DFT results

Task: estimate the transition-state theory on ωB97M-V//r2SCAN+rVV10 result for the reaction C5H7O2* + H2 → Hacac + H* at a full inhibitor layer of acetylacetone (enol) (bound by Hacac + OH* → C5H7O2* + H2O; 3.6 per nm²) on non-crystalline Al$_2$O$_3$ with 7.2 surface OH groups per square nanometer (A = 1.11 nm², P = 10 Pa) (remark: r2SCAN+rVV10 missed its lab check on layers' densities and losses; one patch of a glass that a learned potential made; the loss may only thin the layer; the slab has a lower form).
Answer: log10 of the net rate per site in s⁻¹, ignoring competing reactions (150 °C) -18.7, log10 of the net rate per site in s⁻¹, ignoring competing reactions (250 °C) -14.3, log10 of the net rate per site in s⁻¹, ignoring competing reactions (350 °C) -11.6 and log10 of the net rate per site in s⁻¹, ignoring competing reactions (450 °C) -9.6